Computed values

r2SCAN and r2SCAN+rVV10 predicts that AgAlSiSe4 (space group I-4) has a maximum polar-mode LO frequency ω_LO of 447 cm^-1.
r2SCAN gives NaY(CO3)F2 (space group Pnma, No. 62) a distance between the nearest carbon and oxygen atoms of 1.26 Å, a distance between the nearest yttrium and fluorine atoms of 2.22 Å and a distance between the nearest sodium and fluorine atoms of 2.34 Å.
r2SCAN gives MnNiP (space group P-62m, No. 189) a Mn root mean square displacement (1D RMSD) at 298 K of 0.076 Å, a Ni root mean square displacement (1D RMSD) at 298 K of 0.071 Å and a P root mean square displacement (1D RMSD) at 298 K of 0.068 Å.
HSE06 + SOC gives CB electrons in Ba2MgBi2 (space group Ibam, No. 72) a Seebeck coefficient at 600 K and a carrier concentration of 1e+18 cm⁻³ of -448 μV K⁻¹, a Seebeck coefficient at 600 K and a carrier concentration of 1e+19 cm⁻³ of -360 μV K⁻¹, a Seebeck coefficient at 600 K and a carrier concentration of 1e+20 cm⁻³ of -195 μV K⁻¹ and a Seebeck coefficient at 600 K and a carrier concentration of 1e+21 cm⁻³ of -81 μV K⁻¹.